Simulation summary

crystal  symmetry  system  functional  remark  result
hafnium tantalum germanide (HfTa2Ge2)  P4/mbm  (100) facet, 10.4-Å-thick slab  r2SCAN  -  γ_surf 2.38 J/m2
ZrF4  P21/c  (001) surface, 3.8 Å film  r2SCAN  -  theoretical bandgap energy 5.50 eV
iridium rhodium zinc silicide (IrRhZnSi)  F-43m  (110) facet, 8.4-Å-thick slab  r2SCAN+D3(BJ)+SOC  -  γ_surf 1.85 J/m2
perovskite InCrO3  -  (100) facet, 10.7-Å-thick slab  r2SCAN+rVV10  not the ground state; doubtful: it includes the strain energy of another functional's geometry  γ_surf 1.96 J/m2